First-principles data

Task: estimate the HSE06 result for Cd on Ge's site in α-quartz GeO2 (P3121).
Answer: zero-phonon line for electron capture in charge state 0 2.95 eV

Q: What does PBEsol on r2SCAN+rVV10 geometries give for La–K co-substituted BaTiO3 perovskite, 1 La + 1 K on Ba sites in a 8-f.u. cell (lowest-energy configuration found, zero stress, space group Cm, pseudocubic axes with a ≤ b ≤ c) (remark: not checked against measurements)?
A: The ⟨Z*aa⟩ of O is -3.08 e, the site-averaged b-axis Born effective charge of oxygen is -3.08 e and the site-averaged BEC of O along c is -3.03 e.

Task: estimate the optB88-vdW//rev-vdW-DF2 result for CH3-precovered Mo(321) (7.2 CH3 per nm²) with adsorbed MoOCl4 (A = 1.11 nm²) (remark: the same calculation in rev-vdW-DF2 missed its lab check on clean surfaces; the layer rearranges into a higher form than its reference, and a lower one may exist; the search may have missed a lower arrangement of the layer).
Answer: ΔE_ads (negative for stable adsorption) -3.03 eV

Q: What does rev-vdW-DF2 give for an ordered monolayer of the carboxylic acid C13H26O2 (R-COOH → RCOO* + ½ H2, R = dodecyl) on clean Pt(111) single-crystal surface (coverage 4.28 molecules nm⁻², 2 per surface cell)?
A: The number of gauche defects in the chains is 0 per cell, the average number of bonds formed with the substrate is 2 per molecule and the mean bond length between adsorbate O and surface Pt is 2.12 Å.

Q: What does HSE06 on r2SCAN geometries give for an O atom (bonded to 1 Ga and 2 Zn; 3.97 Å from the defect) at interstitial H (charge -1; as a hydroxyl; nearest metals Zn at 2.5 Å, In at 2.8 Å, In at 3.0 Å, In at 3.1 Å and Zn at 3.2 Å) in a-In–Ga–Zn–O with cation ratio In:Ga:Zn = 2:1:2 (remark: such values missed their lab check; a learned potential made the glass; metals trap two of the electrons, and in HSE06 such forms are almost never as stable as charge +1)?
A: The ¹⁷O quadrupole coupling C_Q (eQV_zz/h) is 4.50 MHz.

Q: What does rev-vdW-DF2 give for the reaction Al(N(CH3)2)2(MeCp)* → Al(N(CH3)2)(MeCp)* + N(CH3)2* on Al-terminated D023-ZrAl3(110) (remark: this method missed its lab check)?
A: The ETS − EIS, with the adsorbed reactant as initial state is 0.51 eV and the ETS − E(gas-phase reactant) is -2.59 eV.

Task: estimate the r2SCAN+rVV10//rev-vdW-DF2 result for the reaction HI* → H* + I* on Rh(111) precovered with 1.9 (EtCp) per nm² (A = 1.57 nm²) (remark: not checked against measurements; the slab's lower magnetic state isn't used).
Answer: reaction energy at infinite separation of the adsorbed species -2.34 eV

Q: What does HSE06-D3(BJ)//r2SCAN+rVV10 give for the ligand transfer F* + BF2Cl → Cl* + BF3, which hands Cl to a top Hf atom (originally bonded to 6 F) on HfF4 (100) surface (cell area 1.52 nm²) (remark: not checked against measurements)?
A: The adsorption energy before reaction (negative if bound) is -0.61 eV, the energy change of reaction, separated reactants to products after desorption is -0.46 eV, the reaction energy with products still adsorbed, relative to the separated reactants is -0.58 eV and the E_des of the gaseous product is 0.12 eV.

Task: estimate the transition-state theory on RPBE with r2SCAN+rVV10's prefactor result for a single Ni adatom at a close-packed step on the W(110) surface (remark: the same calculation in r2SCAN+rVV10 missed its lab check on barriers).
Answer: single-path rate of adatom descent at the step via the hopping mechanism at 25 °C 2.1 s⁻¹, single-path rate of adatom descent at the step via the hopping mechanism at 100 °C 520 s⁻¹, single-path rate of adatom descent at the step via the hopping mechanism at 250 °C 270000 s⁻¹ and single-path rate of adatom descent at the step via the hopping mechanism at 400 °C 8.8e+06 s⁻¹

Q: What does r2SCAN ΔSCF give for the (Hf_Al + Mg_Al) complex in wurtzite AlN (P6_3mc) (charge 0, atom: N with 2 Al at 1.86 Å, 1 Hf at 1.98 Å and 1 Mg at 2.07 Å, 2.0 Å from the defect) (remark: such values missed their lab check)?
A: The N 1s core-level shift relative to the perfect crystal is -0.36 eV, the N 1s initial-state CLS vs. defect-free bulk is -0.13 eV and the final-state term of the N 1s CLS (referenced to the defect-free bulk) is -0.23 eV.

Task: estimate the rev-vdW-DF2 result for the reaction cyclo[C(CHC)CCCHCH]* → cyclo[CCCCHCH]* + CHC* on Ru(10-15) precovered with 8.9 O per nm² (A = 1.35 nm²) (remark: this method missed its lab check on clean surfaces' barriers; the layer rearranges into a higher form than its reference, and a lower one may exist; the search may have missed a lower arrangement of the layer).
Answer: ETS − EIS, with the adsorbed reactant as initial state 1.50 eV, reverse activation energy relative to the separately adsorbed products 0.65 eV and ΔETS relative to the clean surface (gas-phase reference for both) 2.18 eV

Q: What does PBEsol on HSE06 geometries give for Co_C in cubic diamond (C) (charge -2, spin 3/2, about Td symmetry, nucleus: C with 4 C at 1.54 Å, 3.56 Å from the atom with the most spin, mean of 6 alike)?
A: The A_iso(¹³C) is -0.33 MHz, the dipolar ¹³C hyperfine coupling constant T (A∥ = a_iso + 2T) is 0.34 MHz and the site spin magnetisation (Voronoi-cell integration) is 0.000 electrons.

Q: What does r2SCAN on r2SCAN+rVV10 geometries give for one Ne atom in glassy Zr2Al2O7 (lowest-energy interstitial site of one cell, centre 2.14 Å from the nearest pristine host atom, shortest contact with the host Ne···O 2.36 Å) (remark: not checked against measurements; a learned potential made the glass)?
A: The insertion energy (from the gas phase, negative when bound) is 1.04 eV.

Task: estimate the HSE06 on r2SCAN geometries result for an O atom (bonded to 2 In and 1 Zn; 3.46 Å from the defect) at an O vacancy (charge +2; the missing O was bonded to 1 In and 3 Zn; nearest metals In at 1.9 Å, Zn at 2.2 Å, Zn at 2.6 Å, Zn at 3.0 Å and Zn at 3.3 Å) in non-crystalline In-Zn oxide of metal composition In:Zn = 1:1 (remark: such values missed their lab check; a learned potential made the glass; includes a lasting rearrangement of the glass).
Answer: ¹⁷O quadrupole coupling C_Q (eQV_zz/h) 5.13 MHz

Q: What does r2SCAN give for substitutional As on an In site near the HfO2/InAs(001) interface with In-terminated InAs (at a depth of 0.9 Å in InAs from interface 2 with HfO2, bottom InAs(001) face with cation termination, site with bonds to 2 As and 2 O) (remark: one site in one model; the same calculation in HSE06 missed its lab check)?
A: The spacing of the (q/q−1) and (q+1/q) charge transition levels, U_eff = ε(q/q−1) − ε(q+1/q), at q = +1 is -0.34 eV.

Q: What does RPBE on rescaled PBEsol geometries give for a free-standing [110] NW (diameter 1.27 nm) of Co (Fm-3m) (30 atoms in one repeat length) (remark: this method missed its lab check on elements' work functions)?
A: The work function is 4.36 eV.

Task: estimate the r2SCAN+rVV10 result for the reaction Si-O + CH3OH → Si-OCH3 + H-O of one molecule with one Si-O bond in organosilicate glass (SiCOH) with one methyl group to each Si (modelled as Si22C22O33H66) (at one 1.64 Å bond picked for a low transition state, with the attacked Si bonded to 3 O and 1 C, and the leaving O to 2 Si at an angle of 127° to the bond, at the transition state) (remark: the glass is a bond-switching model).
Answer: QTAIM charge of the attacked Si center 3.13 e, QTAIM charge of the leaving O atom -1.54 e, Bader charge of the molecule-derived O -1.34 e and net Bader charge on the transferring H 0.66 e

Task: estimate the r2SCAN ΔSCF on r2SCAN+rVV10 geometries result for an O atom (in a molecule with no bond to the surface; bonded to C and Hf; O-C 1.42 Å, O-Hf 1.91 Å) of intact adsorbed Hf(OtBu)4 on β-Si3N4(0001) with 6.0 NH2 and 6.0 NH per nm² (coverage 0.67 per nm²) (remark: not checked against measurements).
Answer: core-level O 1s binding-energy shift (relative to O bonded to C and Hf in gaseous Hf(OtBu)4) -0.10 eV, initial-state part of the O 1s shift (relative to O bonded to C and Hf in gaseous Hf(OtBu)4) 0.57 eV and final-state (screening) part of the O 1s shift (relative to O bonded to C and Hf in gaseous Hf(OtBu)4) -0.67 eV

Task: estimate the r2SCAN+rVV10 result for NF3 adsorbate on a hydroxylated monoclinic HfO2(001) surface with a bridging OH coverage of 7.6 per nm² (associative (non-dissociative) adsorption at 0.95 nm⁻²) (remark: not checked against measurements; at best metastable, as a reacted form is lower in r2SCAN+rVV10).
Answer: binding energy to the surface (negative if bound) -0.41 eV

Q: What does PBEsol ΔSCF on r2SCAN geometries give for Co_Ga in beta-Ga2O3 (C2/m) (charge 0, on the Ga site with 6 O at 1.94 to 2.07 Å, atom: O with 3 Ga at 1.87 to 2.08 Å and 1 Co at 1.93 Å, 1.9 Å from the defect) (remark: such values missed their lab check; the ground state's spin is unsure)?
A: The O 1s XPS chemical shift vs. the equivalent site in the defect-free crystal is 0.07 eV and the O 1s XPS chemical shift vs. the mean of all oxygen sites in the defect-free crystal is 0.19 eV.

Task: estimate the r2SCAN+rVV10//rev-vdW-DF2 result for the elementary step H2O* → OH* + H* on EtCp-covered Ir(211) (1.6 EtCp nm⁻²) (A = 1.82 nm²) (remark: not checked against measurements).
Answer: reaction energy at infinite separation of the adsorbed species -0.87 eV

Task: estimate the one-shot HSE06 on r2SCAN+rVV10 orbitals and geometries result for an unsupported (0001) film of hexagonal (P-3m1) La2O3, 6 cation layers thick (1 lutetium in place of lanthanum per 53 Å² cell, outermost cation layer, clean surfaces, 2×2, Miller indices from a 3.9×3.9×6.1 Å cell) (remark: not checked against measurements).
Answer: solution energy (taking up bixbyite Lu2O3 and giving off hexagonal La2O3) 1.151 eV per Lu

Task: estimate the PW6B95-D3(BJ)//ωB97X-D3(BJ) result for the metathesis reaction WBr5 + SiH2Cl2 → WBr4Cl + SiH2BrCl in the gas phase (remark: not checked against measurements; strong spin-orbit coupling is left out).
Answer: Δ‡H at 298 K (doublet PES, referenced to separated reactants) 52.4 kJ mol⁻¹

Task: estimate the HSE06 ΔSCF on r2SCAN geometries result for an In atom (neighbours O at 2.05, 2.11, 2.11, 2.12 and 2.47 Å; nearest metal Ga at 3.35 Å; 2.91 Å from the defect) at interstitial H (charge +1; as a hydroxyl; nearest metals Ga at 2.4 Å, In at 2.6 Å, In at 2.7 Å, In at 2.9 Å and In at 3.1 Å) in amorphous In-Ga oxide (In:Ga = 3:1) (remark: not checked against measurements; a learned potential made the glass; without the cell's charged background, about 0.2 eV higher per unit of positive charge).
Answer: In 3d chemical shift in binding energy, referenced to the average of all In sites in the defect-free film 0.19 eV